Task: estimate the optB86b-vdW result for monolayer GaS supported by a polar CuBiP2S6 monolayer (√3×√3 on 1×1, 30° twist, polar layer lattice-matched by strain, its polarization P directed toward GaS, contact at its Cu-side surface) (remark: not checked against measurements).
Answer: interlayer separation measured between the facing planes of atoms 3.120 Å and electrostatic potential jump across the slab, top minus bottom vacuum 0.296 V

Q: What does RPBE give for Pd6/Al(111) (unreacted with the surface) (remark: the same calculation in r2SCAN+rVV10 missed its lab check; a larger cell may hold a lower, longer shape; rests on an intact structure that is metastable against reacting with the surface)?
A: The energy of the heaped or upright form relative to the flat-lying form is 1.38 eV.